First-principles data

## amorphous InGaZnO4 generated with a cooling rate of 3 K/ps, O atom (bonded to 1 In, 2 Ga and 1 Zn; 3.17 Å from the defect) at interstitial H (charge -1; as H on metal; nearest metals Zn at 1.7 Å, Ga at 1.8 Å, Ga at 3.0 Å, Zn at 3.3 Å and Ga at 3.3 Å)
HSE06 on r2SCAN geometries results
remark: such values missed their lab check; a learned potential made the glass; usually not the lowest form at this charge; includes a lasting rearrangement of the glass
¹⁷O quadrupole coupling C_Q (eQV_zz/h): -2.93 MHz